DFT results

r2SCAN gives B$_{5}$P$_{3}$Sb$_{2}$ (R3m, #160) (remark: doubtful: the gap is so narrow that the bands may be inverted) a conduction-band effective mass of 0.35 m₀.